RuRhCo2Al4 in #139 by PET-OMat-S (machine-learned potential) -> volume 12.6 Å³/atom
C6H10S2 in #14, +0.75% biaxial strain parallel to (001) by HSE06+D3 -> volume 10.9 Å³/atom
CrAs2 in #187 by vdW-DF -> volume 18.9 Å³/atom
Mg6Co2Ag in #164 by MACE-MPA-0 (machine-learned potential) -> volume 17.4 Å³/atom
AuTlTe2 in #122 by DFT (PBEsol) -> volume 33.6 Å³/atom
YScH2ClI3 in #156 by HSE06+D3 -> volume 23.8 Å³/atom
Ru2NiAgAl2 in #99, under 5 GPa by PET-MAD-S 1.6 (machine-learned potential) -> volume 13.2 Å³/atom
TiVPtS6 in Cm by rev-vdW-DF2 -> volume 18.4 Å³/atom
TiSiC2 in P63mc by DFT (LDA) -> volume 11.3 Å³/atom
SiC2N4 in #224, +1% biaxial strain parallel to (001) by CHGNet 0.3.0 (machine-learned potential) -> volume 21.5 Å³/atom
BeHg3TeS3 in #38 by DFT (r2SCAN) -> volume 25.0 Å³/atom
ScTiPd in #189 by PET-OMat-S (machine-learned potential) -> volume 18.9 Å³/atom